Compound	Space group	Case	Theory	Remark	Result
amorphous InGaZnO<sub>4</sub> quenched at 3 K/ps	-	O atom (of a hydroxyl; neighbours Zn at 1.96 Å (which has 4 O), In at 2.17 Å (6 O); H at 0.983 Å; 0.98 Å from the defect) at interstitial H (charge +1; as a hydroxyl; nearest metals Zn at 2.3 Å, Ga at 2.4 Å, In at 2.5 Å, In at 2.8 Å and Zn at 3.0 Å)	DFT (r2SCAN)	such values missed their lab check; a learned potential made the glass; includes a lasting rearrangement of the glass	quadrupole coupling C_Q of ¹⁷O -5.01 MHz; field-gradient asymmetry η 0.51
monoclinic HfO<sub>2</sub>	No. 14	Ru interstitial defect	hybrid DFT (HSE06)	a lower state may be missing; less sure for a partly filled d or f shell; the host's gap may be too narrow; this method missed its lab check	transition level above valence band (+4/+3) 0.97 eV; transition level below conduction band (+4/+3) 4.71 eV; transition level above valence band (+3/+2) 1.82 eV; transition level below conduction band (+3/+2) 3.86 eV; transition level above valence band (+2/+1) 2.67 eV; transition level below conduction band (+2/+1) 3.01 eV
nitrogen substituting for oxygen in amorphous indium gallium oxide with In:Ga = 3:1	-	charge +1, as N bonded to an O, with O bonded to In at 2.07 Å, In at 2.53 Å, and N bonded to In at 2.10 Å, In at 2.11 Å, In at 2.18 Å	DFT (r2SCAN)	a learned potential made the glass	O-N bond length 1.472 Å; highest harmonic wavenumber of the defect's atoms, with the host held 893 cm-1; Bader charge of that O -0.85 e; Bader charge of that N -0.90 e
gas-phase dissociative electron attachment e⁻ + IrCp(NMe3) → Ir(NMe3) + Cp⁻	-	-	B2GP-PLYP-D3(BJ)//ωB97X-D3(BJ)	not checked against measurements; spin-contaminated	thermochemical threshold energy at 0 K 1.81 eV
Si dangling bond (backed by two Si and one Ge) with N in place of the Si near the interface of HfO2/SiO2 on Si0.75Ge0.25(001) strained to Si	-	0.5 Å into the Si0.75Ge0.25 from interface 1, the upper (001) face of Si0.75Ge0.25 against SiO2	hybrid DFT (HSE06)	one site in one model; not checked against measurements	passivation reaction energy (negative if exothermic) exchanging atoms with N2 molecules and Si (Fermi level at mid-gap of Si0.75Ge0.25) -0.09 eV
(2×2)-O_hcp/Ru(0001) at θ_O = 0.25	-	surface Ru atom (bonded to H and 9 Ru; 1.2 Å below the adsorbate-free surface's top heavy atom; one of 2 alike) beside intact adsorbed Ta(NMe2)5, coverage 0.99 per nm²	r2SCAN on r2SCAN+rVV10 geometries	-	Bader charge of Ru (ground state) 0.01 e; Bader charge of Ru (with the core hole, counting its charge) -0.27 e
O3 adsorbed on Ge(100)-(2×1), with one H on each dimer atom	-	coverage 0.78 per nm², reacted: O3H (with H from the surface, on Ge)	RPBE-D3//r2SCAN+rVV10	not checked against measurements; other products may be lower	reactive adsorption energy from the gas (negative if exothermic) -2.36 eV
antipolar Pbca phase of ZrO<sub>2</sub> with Sr substituted on 3.12% of the cation sites and 1.56% of the O sites vacant for charge compensation	-	stress-free, one quasi-random Zr31SrO63 cell	HSE06 on r2SCAN+rVV10 geometries	not checked against measurements	energy relative to the polar Pca21 phase -7.8 meV per formula unit
Mo (110), bare	-	reaction MoOCl4 → MoOCl3* + Cl* at a full inhibitor layer of butanethiol (bound by BuSH → C4H9S* + ½ H2; 5.9 per nm²), less one molecule per cell,, 1.54 nm² cell	optB88-vdW//r2SCAN+rVV10	not checked against measurements; the inhibitors move aside, over an unknown barrier	reaction energy (from the separated reactants to the adsorbed products) -4.48 eV
Rh	Fm-3m	Ga on Rh's site at the 1/2⟨110⟩ 60° dislocation, Burgers vector 1/2⟨110⟩, line along ⟨110⟩, glide plane (111), one defect per 8.0 Å of line	DFT-PBEsol	-	distance from Ga to its nearest atom (in the bulk) 2.67 Å; Löwdin charge of Ga (in the bulk) -0.69 e
the gas-phase ion-pair formation e⁻ + GeH2(NCMe) → GeH(NCMe)⁺ + H⁻ + e⁻	-	NCMe: acetonitrile	r2SCAN-D4//ωB97X-D3(BJ)	not checked against measurements	thermochemical threshold energy at 0 K 8.43 eV
the gas-phase dissociative ionization e⁻ + CuCl(thf) → CuCl + THF⁺ + 2 e⁻	-	thf: tetrahydrofuran	B2GP-PLYP-D3(BJ)//ωB97X-D3(BJ)	not checked against measurements	thermochemical threshold energy at 0 K 10.87 eV
non-crystalline Ta<sub>2</sub>O<sub>5</sub> with 4.7 surface OH groups per square nanometer	-	reaction O-[C5H13O2Si]* + Ru(EtCp)2 → O-Ru(EtCp)* + [C5H13O2Si]EtCp (Ru(EtCp)2 = bis(ethylcyclopentadienyl)ruthenium) at a full inhibitor layer of trimethoxy(propyl)silane (bound by Si(nPr)(OMe)3 + H* → SiC5H13O2* + CH4O; 1.6 per nm²), 1.27 nm² cell	r2SCAN+rVV10	not checked against measurements; one patch of a glass that a learned potential made; the slab has a lower form	reaction energy (from the separated reactants to the separated products) 4.27 eV
interstitial H in amorphous In-Zn oxide (In:Zn = 5:1)	-	charge +1, as a hydroxyl whose O is bonded to In at 2.18 Å, In at 2.29 Å, In at 2.56 Å, with the next O 1.98 Å from H	DFT (r2SCAN)	a learned potential made the glass; this method's wavenumbers just missed their lab check	harmonic O-H stretch wavenumber 3543 cm-1; O-H bond length 0.975 Å; Bader charge of H 0.60 e
surface formed by adsorbing H atoms on bare bixbyite In<sub>2</sub>O<sub>3</sub>(111) at an areal density of 20.3 nm⁻²	-	reaction 1/2 H2(g) → H(surface), 1.78 nm² cell	r2SCAN+rVV10	not checked against measurements; a rebuilt layer, which a real surface needn't reach; electrons probably enter the slab's conduction band, so it's sensitive to the cell and method	mean reaction energy (from zero up to this coverage) -0.07 eV; mean reaction energy (from 13.5 per nm² up to this coverage) 0.08 eV
rupture of the Si–N linkage of Si(NH<sub>2</sub>)<sub>3</sub>–NHSiH<sub>3</sub> (a molecular model of silicon nitride) by H<sub>3</sub>PO<sub>4</sub> and H<sub>3</sub>O⁺ acting together in water	-	3 further explicit waters, etchant at 1 mol/L, its parts already together, associative path	r2SCAN-D4/SMD//B3LYP-D4	this method missed its lab check	Gibbs energy of the product complex relative to the separated reactants (25 °C) -137.8 kJ/mol